Task: estimate the HSE06 hybrid DFT result for a neutral Sr-site vacancy (VSr) (site 2 of 2) in Sr₂TlInI₆ (space group R3) (cell size N_atoms = 30).
Answer: avg. 1NN radial relaxation around the defect (+ outward, − inward) 0.298 Å and largest displacement magnitude among host-lattice atoms 0.820 Å